First-principles data

| crystal | system | method | remark | energy relative to the average of the states with one more and one fewer electron (positive means this form is never stable) [eV] |
|---|---|---|---|---|
| amorphous Ga₂O₃ | O vacancy holding one H (charge 0; as H on metal; the missing O was bonded to 3 Ga; nearest metals Ga at 1.8 Å, Ga at 1.9 Å, Ga at 2.1 Å, Ga at 3.1 Å and Ga at 3.3 Å) | HSE | not checked against measurements; a learned potential made the glass | 1.23 |
| a-Ga-Zn-O (cation ratio Ga:Zn = 1:1) | O vacancy (charge +1; the missing O was bonded to 1 Ga and 2 Zn; nearest metals Ga at 1.6 Å, Zn at 1.9 Å, Zn at 1.9 Å, Zn at 3.4 Å and Zn at 3.5 Å) | HSE | not checked against measurements; a learned potential made the glass | 1.55 |
| a-Ga-Zn-O (cation ratio Ga:Zn = 5:1) | O vacancy holding one H (charge 0; as H on metal; the missing O was bonded to 3 Ga; nearest metals Ga at 1.7 Å, Ga at 1.8 Å, Ga at 2.0 Å, Ga at 3.2 Å and Ga at 3.5 Å) | HSE | not checked against measurements; a learned potential made the glass | 1.03 |
| amorphous InGaZnO4 (cooled at 270 K/ps) | O vacancy (charge +1; the missing O was bonded to 2 In and 2 Zn; nearest metals Zn at 1.9 Å, In at 2.2 Å, In at 2.3 Å, Zn at 2.5 Å and Zn at 3.2 Å) | HSE | not checked against measurements; a learned potential made the glass | 0.40 |
| amorphous 1:3:6 indium-gallium-zinc oxide | O vacancy holding one H (charge 0; as H on metal; the missing O was bonded to 1 Ga and 3 Zn; nearest metals Zn at 1.8 Å, Ga at 1.9 Å, Zn at 2.2 Å, Zn at 2.7 Å and Zn at 3.5 Å) | HSE | not checked against measurements; a learned potential made the glass; it may ionize in a larger cell | 0.56 |
| a-In-Ga-O (cation ratio In:Ga = 1:5) | O vacancy (charge +1; the missing O was bonded to 1 In and 2 Ga; nearest metals Ga at 1.9 Å, In at 2.2 Å, Ga at 2.4 Å, Ga at 3.4 Å and Ga at 3.7 Å) | HSE | not checked against measurements; a learned potential made the glass | 0.43 |
| amorphous 2:1:3 indium-gallium-zinc oxide | O vacancy (charge +1; the missing O was bonded to 1 Ga and 3 Zn; nearest metals Ga at 1.8 Å, Zn at 1.9 Å, Zn at 2.4 Å, Zn at 2.4 Å and Zn at 3.3 Å) | HSE | not checked against measurements; a learned potential made the glass; it may ionize in a larger cell | 0.97 |
| amorphous 2:3:1 indium-gallium-zinc oxide | O vacancy (charge +1; the missing O was bonded to 1 In and 2 Ga; nearest metals Ga at 1.9 Å, In at 2.6 Å, Ga at 2.8 Å, In at 3.2 Å and Ga at 3.5 Å) | HSE | not checked against measurements; a learned potential made the glass; it may ionize in a larger cell | 1.01 |
| amorphous 1:1:2 indium-gallium-zinc oxide | O vacancy (charge +1; the missing O was bonded to 2 In and 2 Zn; nearest metals Zn at 1.7 Å, In at 2.3 Å, In at 2.8 Å, Zn at 3.1 Å and Ga at 3.1 Å) | HSE | not checked against measurements; a learned potential made the glass; it may ionize in a larger cell | 0.37 |
| amorphous 1:3:2 indium-gallium-zinc oxide | O vacancy holding one H (charge 0; as H on metal; the missing O was bonded to 1 In, 1 Ga and 2 Zn; nearest metals Ga at 1.6 Å, Zn at 1.9 Å, In at 2.6 Å, Zn at 2.6 Å and Zn at 3.6 Å) | HSE | not checked against measurements; a learned potential made the glass; it may ionize in a larger cell | 0.42 |
| a-In-Zn-O (cation ratio In:Zn = 5:1) | O vacancy (charge +1; the missing O was bonded to 3 In; nearest metals In at 1.8 Å, In at 2.0 Å, In at 2.2 Å, In at 3.6 Å and In at 3.6 Å) | HSE | not checked against measurements; a learned potential made the glass | 0.65 |
| a-Ga-Zn-O (cation ratio Ga:Zn = 1:2) | O vacancy (charge +1; the missing O was bonded to 2 Ga and 1 Zn; nearest metals Zn at 1.8 Å, Ga at 1.9 Å, Ga at 2.3 Å, Zn at 2.8 Å and Ga at 3.4 Å) | HSE | not checked against measurements; a learned potential made the glass; it may ionize in a larger cell | 1.06 |
| a-Ga-Zn-O (cation ratio Ga:Zn = 1:5) | O vacancy (charge +1; the missing O was bonded to 2 Ga and 1 Zn; nearest metals Ga at 1.6 Å, Ga at 1.9 Å, Zn at 2.2 Å, Zn at 3.0 Å and Zn at 3.4 Å) | HSE | not checked against measurements; a learned potential made the glass; the structure isn't a minimum in HSE06 | 1.54 |
| a-In-Ga-O (cation ratio In:Ga = 1:2) | O vacancy (charge +1; the missing O was bonded to 2 In and 1 Ga; nearest metals Ga at 1.7 Å, In at 2.0 Å, In at 2.3 Å, Ga at 3.4 Å and Ga at 3.4 Å) | HSE | not checked against measurements; a learned potential made the glass | 0.45 |
| amorphous 4:1:1 indium-gallium-zinc oxide | O vacancy holding one H (charge 0; as H on metal; the missing O was bonded to 2 In, 1 Ga and 1 Zn; nearest metals Zn at 1.9 Å, In at 1.9 Å, Zn at 2.7 Å, In at 2.7 Å and In at 3.5 Å) | HSE | not checked against measurements; a learned potential made the glass; it may ionize in a larger cell | 0.94 |
| amorphous In-Ga-Zn oxide (In:Ga:Zn = 2:1:2) | O vacancy (charge +1; the missing O was bonded to 1 In and 2 Ga; nearest metals Ga at 1.6 Å, Ga at 2.0 Å, In at 2.5 Å, Zn at 3.4 Å and Zn at 3.5 Å) | HSE | not checked against measurements; a learned potential made the glass; the structure isn't a minimum in HSE06; it may ionize in a larger cell | 0.78 |
| amorphous 5:1:6 indium-gallium-zinc oxide | O vacancy (charge +1; the missing O was bonded to 2 In and 2 Zn; nearest metals Zn at 2.0 Å, In at 2.0 Å, In at 2.1 Å, Zn at 2.2 Å and Zn at 3.1 Å) | HSE | not checked against measurements; a learned potential made the glass; it may ionize in a larger cell | 1.59 |
| a-Ga-Zn-O (cation ratio Ga:Zn = 2:1) | O vacancy holding one H (charge 0; as H on metal; the missing O was bonded to 2 Ga and 2 Zn; nearest metals Zn at 1.7 Å, Ga at 2.1 Å, Zn at 2.4 Å, Ga at 2.5 Å and Ga at 3.5 Å) | HSE | not checked against measurements; a learned potential made the glass | 1.07 |